At the r2SCAN+rVV10 level, Fm-3m Li2S(111) on Fdd2 Au2O3(010) shows a W_sep of 1.96 J/m2, a closest atomic contact across the interface of 1.80 Å and an interfacial dipole energy of -2.57 eV.
At the r2SCAN+rVV10 with HSE06 band edges level, R-3m Sr3V2O8(0001) on P-4m2 AlInP2(100) [zincblende (110)] shows a VBO (Sr3V2O8 − AlInP2) of -2.44 eV and a CBO (Sr3V2O8 − AlInP2) of 0.605 eV.
According to r2SCAN+rVV10 with HSE06 band edges, Fd-3m Si(111) on P-3m1 Tm2O2S(0001) (remark: 4f levels left out) has a VBO (Si − Tm2O2S) of 3.10 eV and a CBO (Si − Tm2O2S) of 0.0840 eV.
At the r2SCAN+rVV10 level, ZnAl2O4(110) deposited on Cu3NbSe4(110) shows a W_sep of 1.18 J/m2, a closest atomic contact across the interface of 2.05 Å and an interfacial dipole energy of 0.322 eV.
At the r2SCAN+rVV10 level, Fm-3m La(100) on Fm-3m LiCl(100) (remark: this method failed a lab check: work of separation) shows a W_sep of 0.618 J/m2.
At the r2SCAN+rVV10 level, CdF2(110) deposited on SrN2O6(110) shows a W_sep of 0.641 J/m2, a closest atomic contact across the interface of 2.28 Å and an interfacial dipole energy of -0.693 eV.
According to r2SCAN+rVV10, VN(100) deposited on Tm(10-10) has a W_sep of 3.01 J/m2, a closest atomic contact across the interface of 2.19 Å and a contact potential difference Φ(VN) − Φ(Tm) of 0.174 eV.
According to r2SCAN+rVV10, ferroelectric orthorhombic HfO2(100) deposited on ferroelectric orthorhombic ZrO2(100) has a W_sep of 3.75 J/m2, a closest atomic contact across the interface of 2.13 Å and an interfacial dipole energy of 0.175 eV.
According to HSE06 with spin–orbit coupling, the In0.3125Ga0.6875As0.25Sb0.75/In0.25Al0.75As0.1875Sb0.8125 heterojunction (substrate: GaSb(001)) has a CBO (In0.25Al0.75As0.1875Sb0.8125 − In0.3125Ga0.6875As0.25Sb0.75) of 0.823 eV, a VBO (In0.3125Ga0.6875As0.25Sb0.75 − In0.25Al0.75As0.1875Sb0.8125) of 0.280 eV, a computed E_g(In0.3125Ga0.6875As0.25Sb0.75) of 0.313 eV and a computed E_g(In0.25Al0.75As0.1875Sb0.8125) of 1.42 eV.
According to G0W0 with spin-orbit coupling, ZrHf3MgCa3O12 in P1 has a computed energy gap of 6.6 eV.
According to r2SCAN+rVV10 with HSE06 band edges, SrO(100)/ScTaO4(110) has a VBO (SrO − ScTaO4) of 2.12 eV and a CBO (SrO − ScTaO4) of 1.10 eV.
According to r²SCAN, Tc-doped Cu at 550 K has a segregation free energy at grain boundaries (ΔF_seg) of -0.297 eV, a lowest site segregation energy ΔE_seg of -0.410 eV and a ΔV per solute atom of 4.33 Å³.